formula, system, theory, remark, result
free pair of neutral potassium and tin atoms, "lowest electronic state found, classical scattering, repulsive part of the potential, vs. center-of-mass energy", scalar-relativistic Hartree-Fock, not checked against measurements, momentum-transfer cross section (at 100 eV) 4.80 Å²; momentum-transfer cross section (at 300 eV) 2.76 Å²; momentum-transfer cross section (at 1000 eV) 1.41 Å²; momentum-transfer cross section (at 3000 eV) 0.695 Å²
reaction Ti(CH3C(CH3)O)* → Ti* + CH3C(CH3)O* on Si-terminated C49-TiSi2(021) (axes a < c < b), -, harmonic transition-state theory on rev-vdW-DF2, this method missed its lab check on barriers; the surface itself rearranges; the saddle has no imaginary mode on a rigid slab, "log10 of the backward rate constant in s⁻¹ (300 °C, per site at unit coverages) 7.4"
O vacancy close to the Ge(001)/Al2O3 interface, "3.5 Å into the amorphous Al2O3 film, measured from interface 1 (top (001) surface of Ge in contact with Al2O3), site with 3-fold coordination to Al", HSE06, one site in one model; one charge is only metastable; includes a wider rearrangement of the stack; not converged with the cell's size; a lower structure may be missing; this method missed its lab check, transition level above valence band of Ge (+2/+1) 2.40 eV; transition level below conduction band of Ge (+2/+1) -1.73 eV; transition level above valence band of amorphous Al2O3 (+2/+1) 4.67 eV; transition level below conduction band of amorphous Al2O3 (+2/+1) 0.77 eV; transition level above valence band of Ge (+2/0) 1.50 eV; transition level below conduction band of Ge (+2/0) -0.83 eV
adsorbate-free Ru (0001) facet, "Si atom (bonded to 3 Ru of the surface) of the adsorbed product of the step SiH2* → SiH* + H* (earlier: SiH4 dissociates at its bond to H, then the fragment gives H to the face), adsorption density 0.99 nm⁻²", RPBE ΔSCF on r2SCAN+rVV10 geometries, "its lab check passed, but had no case like this; one H had left the Si atom beforehand, which the equation doesn't show; the product may have lower forms", "core-level Si 2p3/2 binding energy (from the Fermi level, calibrated to one measured line) 98.52 eV"